According to DFT-r2SCAN, In at the Ge position in Ga2Ge2O7 (C2/m) (site fraction 1/6) has a cell parameter a of 6.543 Å, a lattice parameter b of 8.054 Å, a c lattice constant of 5.183 Å, an average distance from the dopant site to its 4 nearest neighbors of 2.074 Å and a ΔV_atom/V_atom of 4.412 %.
According to DFT-HSE06, Mg2CdZnS4 (I-42m) has a cell parameter a of 5.678 Å and a c lattice constant of 11.22 Å.
According to DFT-r2SCAN, Cd at the Cu position in wurtz-stannite CZSiS (site fraction 1/8) has a cell parameter a of 7.536 Å, a lattice parameter b of 6.406 Å, a c lattice constant of 6.126 Å, an average distance from the dopant site to its 4 nearest neighbors of 2.508 Å and a ΔV_atom/V_atom of 3.186 %.
According to DFT-r2SCAN, Cd at the Zn position in BaZnPb (P6_3/mmc) (site fraction 1/8) has a cell parameter a of 4.849 Å, a c lattice constant of 9.852 Å, an average distance from the dopant site to its 3 nearest neighbors of 2.890 Å and a ΔV_atom/V_atom of 1.069 %.
According to r2SCAN+D3(BJ), Bi at the Sn position (next to 3 S and 3 Se) in NbSn4S8Se2 (P-3m1) (site fraction 1/16) has a cell parameter a of 3.650 Å, a c lattice constant of 29.96 Å, an average distance from the dopant site to its 6 nearest neighbors of 2.733 Å and a ΔV_atom/V_atom of 0.688 %.
According to r2SCAN+rVV10, Ge substituting for O (site 1 of 3) in alpha-MoO3 (Pnma) (4.17% Ge) has a cell parameter a of 13.76 Å, a lattice parameter b of 3.680 Å, a c lattice constant of 3.996 Å, a mean nearest-neighbor distance dNN of the dopant site of 1.860 Å and a ΔV_atom/V_atom of 2.279 %.
According to DFT-PBEsol, Mn3Co (I4/mmm) (remark: doubtful) has a cell parameter a of 3.472 Å, a c lattice constant of 13.87 Å, a calculated density of 8.891 g cm⁻³, a mean nearest-neighbour distance of 2.447 Å and a shortest interatomic distance d_min of 2.446 Å.
According to DFT-r2SCAN, Ga at the Cd position in Fr2CdSe2 (Ibam) (site fraction 1/6) has a cell parameter a of 7.735 Å, a lattice parameter b of 14.87 Å, a c lattice constant of 7.067 Å, an average distance from the dopant site to its 4 nearest neighbors of 2.658 Å and a ΔV_atom/V_atom of -0.145 %.
At the DFT-r2SCAN level, Al at the B position in iridium monoboride (P6_3/mmc) (site fraction 1/16) shows a cell parameter a of 3.508 Å, a c lattice constant of 4.044 Å, an average distance from the dopant site to its 2 nearest neighbors of 2.175 Å and a ΔV_atom/V_atom of 2.743 %.
According to DFT-r2SCAN, In substituting for Zn in YZnGe (P63/mmc) (6.25% In) has a cell parameter a of 4.202 Å, a c lattice constant of 15.96 Å, an average distance from the dopant site to its 3 nearest neighbors of 2.608 Å and a ΔV_atom/V_atom of 1.005 %.
According to DFT-r2SCAN, WSi7C8 (Pm) has a cell parameter a of 5.423 Å, a lattice parameter b of 3.068 Å and a c lattice constant of 10.31 Å.
At the DFT-r2SCAN level, W4C3 (I4/mmm) shows a cell parameter a of 4.319 Å and a c lattice constant of 8.469 Å.